| formula | system | theory | remark | result |
|---|---|---|---|---|
| non-crystalline HfO2 with 6.7 surface OH groups per square nanometer | reaction Hf(NMe2)4 → HfC8H24N4(H)* (in which the surface's O-H bond parts, with what it took from the surface in brackets; Hf(NMe2)4 = tetrakis(dimethylamido)hafnium) at a full inhibitor layer of 1,3-dimethylimidazol-2-ylidene (bound by IMe + H* → C5H9N2*; 0.8 per nm²), A = 1.19 nm² per cell | rev-vdW-DF2//r²SCAN+rVV10 | not checked against measurements; one patch of a glass that a learned potential made; other bonds change too | adsorbed-product state energy with respect to the isolated reactants -2.17 eV |
| SiN(a) → N(a) + Si(a) dissociation step on the Al/Ni-terminated NiAl(110) facet | - | rev-vdW-DF2 | not checked against measurements | reaction energy with each species adsorbed separately 0.40 eV |
| amorphous WO3 with 4.1 OH/nm² (model of the native oxide on W) | reaction Ru(tmm)(CO)3 → Ru(tmm)(CO)2* + CO (Ru(tmm)(CO)3 = tricarbonyl(trimethylenemethane)ruthenium) at a full inhibitor layer of butylphosphonic acid (bound by BuPO3H2 + OH* → PC4H10O3* + H2O; 1.4 per nm²), less one molecule per cell,, A = 1.46 nm² per cell | r²SCAN+rVV10 | not checked against measurements; one patch of a glass that a learned potential made | adsorbed-product state energy with respect to the isolated reactants 0.56 eV; reaction energy to the fully separated products, referenced to the separated reactants 0.88 eV |
| SiCl2CH2CHCH2(a) → CH2CHCH2(a) + SiCl2(a) at the Si-terminated CoSi2(111) surface | - | rev-vdW-DF2 | not checked against measurements | reaction energy with each species adsorbed separately 0.23 eV |
| otherwise H-covered Si(001)-2×1 with rebonded SB steps | reaction AsH2* + H* → AsH* + H2(g) (elimination from an adsorbed fragment; the group's H leaves with the other site's H) at two neighbouring rebonded atoms at a step's foot (Si-AsH2 and Si-H), 4.73 nm² cell | r²SCAN+rVV10 | not checked against measurements; its electronic state is in doubt; the path's product lies well above the lowest | reaction energy to the separated products 2.03 eV; E_des of the gaseous product 0.04 eV |
| clean (0001) facet of Ru | reaction [C3H7O]* + HfCp(NMe2)3 → NMe2* + [C3H7O]Hf(C5H5)(NMe2)2 (HfCp(NMe2)3 = (cyclopentadienyl)tris(dimethylamido)hafnium) at a full inhibitor layer of isopropanol (bound by iPrOH → C3H7O* + ½ H2; 3.8 per nm²), A = 1.57 nm² per cell | r²SCAN+rVV10 | not checked against measurements | adsorbed-product state energy with respect to the isolated reactants -0.86 eV |
| the reaction SiF2CH3* → CH3* + SiF2* on Si-terminated tetragonal WSi2(112) | - | r²SCAN+rVV10//rev-vdW-DF2 | not checked against measurements | reaction energy with each species adsorbed separately -0.27 eV |
| the reaction MoH2(EtCp)* → MoH(EtCp)* + H* on Mo(110) | - | optB88-vdW//rev-vdW-DF2 | this method puts whole depositions too far uphill | reaction energy with each species adsorbed separately 0.04 eV |
| surface reaction AlH(CH3)2I_ads + Cu_ads → AlH(CH3)I_ads + Cu(CH3)_ads on Al-terminated θ-CuAl2(001) | - | rev-vdW-DF2 | this method puts whole depositions too far uphill; the surface itself rearranges | reaction energy with each species adsorbed separately -0.04 eV |
| surface reaction CH3NC(CH3)NCH* + O* ⟶ CH3NC(CH3)NC* + OH* on the Ir(111) slab | - | rev-vdW-DF2 | not checked against measurements | reaction energy with each species adsorbed separately 0.16 eV |
| a-Si3N4 with 4.3 NH2/nm² and 4.3 NH/nm² | reaction N-H* + Ru(PhEt)(Et-chd) → N-Ru(Et-chd)(PhEt·H)* (Ru(PhEt)(Et-chd) = (1-ethyl-1,4-cyclohexadiene)(ethylbenzene)ruthenium) at a full inhibitor layer of acetylacetone (enol) (bound by Hacac + NH2* → C5H7O2* + NH3; 3.4 per nm²), less one molecule per cell,, A = 1.16 nm² per cell | HSE06-D3(BJ)//r²SCAN+rVV10 | not checked against measurements; its edge-sharing tetrahedra may be unusually reactive; one patch of a glass that a learned potential made; the slab has a lower form | adsorbed-product state energy with respect to the isolated reactants 2.13 eV |
| clean (0001) facet of Co | reaction Zr(NMe2)4 → Zr(NMe2)3* + NMe2* (Zr(NMe2)4 = tetrakis(dimethylamido)zirconium), A = 0.84 nm² per cell | RPBE//r²SCAN+rVV10 | not checked against measurements | adsorbed-product state energy with respect to the isolated reactants 1.00 eV |